According to optB88-vdW//rev-vdW-DF2, the reaction O3* → O2* + O* on Rh(211) precovered with 5.6 Cl per nm² (1.07 nm² cell) (remark: the same calculation in rev-vdW-DF2 missed its lab check on clean surfaces' barriers; no saddle, as the path falls straight to the products; a reactant or product has no intact minimum) has an apparent barrier along the proposed path, referenced to the gas-phase reactant of -2.57 eV. According to RPBE//rev-vdW-DF2, SiH3CH3* → SiH2CH3* + H* on Ni/Si-terminated NiSi(111) with 1.9 EtCp/nm² preadsorbed (1.54 nm² surface supercell) (remark: any barrier to entering the layer is left out; no saddle was found on the path; the top lies below the separated reactants or products) has an apparent barrier along the proposed path, referenced to the gas-phase reactant of 0.41 eV. At the rev-vdW-DF2 level, the reaction Ti(N(CH3)2)2Cl2* → Ti(N(CH3)2)Cl2* + N(CH3)2* on Al-terminated Al3Ti(110) precovered with 17.1 Al per nm² (1.4 nm² cell) (remark: this method missed its lab check on clean surfaces' barriers; no saddle was found on the path) shows an apparent barrier along the proposed path, referenced to the gas-phase reactant of -0.62 eV and a ΔE_max of the proposed path (covered − clean surface, gas-phase reference) of 0.89 eV. At the rev-vdW-DF2 level, the dissociation RuCl2(CO)3* → RuCl(CO)3* + Cl* on the mixed Ru/Si-terminated RuSi(110) surface (CsCl structure) precovered with 16.5 Ru atoms per nm² (0.97 nm² surface supercell) (remark: this method missed its lab check on clean surfaces' barriers; the program warned about an electronic state; no saddle, as the path falls straight to the products; further bonds break past the saddle; the top lies below the separated reactants or products) shows an apparent barrier along the proposed path, referenced to the gas-phase reactant of -6.09 eV.